First-principles data

- bare ruthenium(0001), bis(cyclopentadienyl)cobalt adsorbed on a full inhibitor layer of butanethiol (bound by BuSH → C4H9S* + ½ H2; 5.7 per nm²), 1.57 nm² supercell, gas pressure 10 Pa: transition-state theory on optB88-vdW//r²SCAN+rVV10 (remark: not checked against measurements; with estimated vibrations) log10 of the equilibrium site occupancy (fraction of sites) by the intact molecule at 250 °C, neglecting reactions -6.1
- a-HfO2 with a surface OH coverage of 6.7 per nm², reaction C2H3O2* + H2O → AcOH + OH* at a full inhibitor layer of acetic acid (bound by AcOH + OH* → C2H3O2* + H2O; 6.7 per nm²), 1.19 nm² periodic slab model: optB88-vdW//r²SCAN+rVV10 (remark: r2SCAN+rVV10 missed its lab check on layers' densities and losses; a lower path may exist; an unconfirmed saddle; one patch of a glass that a learned potential made; the top comes before the co-reactant splits) activation energy Ea referenced to the adsorbed state 1.15 eV, ETS − E(separated reactants) 0.54 eV
- bare TiN(100), reaction Ru(cymene)(chd) → Ru(cymene)* + chd* (Ru(cymene)(chd) = (1,3-cyclohexadiene)(p-cymene)ruthenium) at a full inhibitor layer of acetylacetone (enol) (bound by Hacac → C5H7O2* + ½ H2; 3.4 per nm²), 1.78 nm² cell: r²SCAN+rVV10 (remark: not checked against measurements; a surface atom is drawn up, over an unknown barrier; from a constrained structure, not a true saddle; its electronic state is in doubt) activation energy Ea referenced to the adsorbed state 7.08 eV
- β-Si3N4(0001) with 6.0 OH and 6.0 NH per nm², carrying the product of O-H* + Mo(PhEt)2 → O-Mo(PhEt)(PhEt·H)*, reaction Mo(PhEt)(PhEt·H)* + H2 → MoH(PhEt)* + PhEt·H2, 1.50 nm² periodic slab model: rev-vdW-DF2//r²SCAN+rVV10 (remark: not checked against measurements; the reference surface relaxed to a lower form; the slab has a lower form; the surface rearranged as it relaxed) ΔE_rxn (separated reactants → adsorbed products) 0.68 eV, E(separated products) − E(separated reactants) 0.91 eV, ΔE_des (gaseous product) 0.22 eV